Simulation summary

Formula	Symmetry	System	Method	Remark	Result
Mn2Fe3Pt2Ni3	P4mm	(110) surface, 7.3 Å film	PBEsol	not the ground state	density of states N(E) averaged over approximately E_F ± 0.2 eV 0.988 states/eV per atom; spin polarisation near the Fermi level -41.79 %; maximum site-projected spin moment 4.134 μ_B
YbZn2As2	P-3m1	-	PET-OMat-S (machine-learned potential)	doubtful: it relaxed to a cell whose proportions differ from the given one's by over 8%	volume 20 Å^3/atom
Hg2Zn2SeTe3	No. 156	-	HSEsol	doubtful: the gap is so narrow that the bands may be inverted	electron effective mass 0.04 m₀
AgFeRh4AlGa	I-4m2	-	MS1	doubtful: it includes the strain energy of another functional's geometry	formation enthalpy -0.5 eV atom⁻¹
TiPt3SSe7	No. 8	-	r2SCANh	doubtful	calculated max. energy gap near E_F 0.401 eV; calculated gap between the highest occupied and lowest unoccupied levels 0.401 eV
La2CrO6	C2/c	Cl substituting for O (site 3 of 3), 1 in 24	r2SCAN+rVV10	-	M_tot per cell 1 μ_B; maximum site-projected spin moment 0.808 μ_B
Ca6PdAu5 intermetallic	No. 65	(010) face, 22.6 Å thin film	r2SCAN	-	density of states N(E) averaged over approximately E_F ± 0.2 eV 0.647 states/eV per atom
TaCo2In intermetallic	No. 225	(110) face, 4.3 Å thin film	PBEsol+SOC	-	work function Φ 4.5 eV
Ta5Mo intermetallic	No. 123	neutral interstitial O, supercell of 24 atoms, under molybdenum-rich conditions	HSE06	doubtful: it includes the strain energy of another functional's geometry	E_form -3.4 eV
BaCo3NiO8 (barium cobalt nickel oxide)	No. 166	Cu substitutional on Ni, 1 in every 4 substituted	HSE06	doubtful	calculated max. energy gap near E_F 0.674 eV; calculated gap between the highest occupied and lowest unoccupied levels 0.674 eV
MgHg4SeTe4(100) surface	No. 44	4.6 Å thin film	AM05	-	calculated band gap 1.7 eV
V2AgO6 (vanadium silver oxide)	No. 2	(110) face, 9.9 Å thin film	r2SCAN	doubtful: it includes the strain energy of another functional's geometry	surface energy per unit area 0.5 J/m²